Simulation summary

When a pair of neutral H and Rh atoms in vacuum (lowest electronic state identified) is calculated with scalar-relativistic r2SCAN, the energy of the next electron configuration found above the lowest (1.3 Å apart) is 0.57 eV.